Simulation summary

| crystal | case | method | remark | segregation energy relative to a substitutional site in bulk WSi2 (negative = favorable segregation) [eV] |
|---|---|---|---|---|
| Co substituting for Si at the coincidence interface of tetragonal WSi2(110) with Si-terminated 3C-SiC(111) | substituting on the most open Si site, one solute atom per 0.71 nm², matched at 4:9 surface cells, rotated by 0.2°, SiC strained by -1.7% and -2.5% | r2SCAN | not checked against measurements; an idealized interface, with no sites tried inside the SiC; may not be fully relaxed | -1.19 |
| Ru on Si sites at the (211) twin boundary in C11b WSi2 | on the most open Si site of the GB, 1 solute/0.85 nm² | r2SCAN | not checked against measurements | -2.31 |
| Ru substituting for W at the coincidence interface of tetragonal WSi2(110) with N-terminated TiN(111) | substituting on the most open W site, one solute atom per 0.71 nm², matched at 4:9 surface cells, rotated by 0.2°, TiN strained by 1.2% and 0.4% | r2SCAN | not checked against measurements; an idealized interface, with no sites tried inside the TiN | -0.63 |